DFT results

r²SCAN predicts that Hf2 Sc1 Zr1 (Imm2) has a DOS at EF with SOC of 0.63 per eV per atom and a spin-orbit-corrected cohesive energy E_coh of 5.41 eV per atom.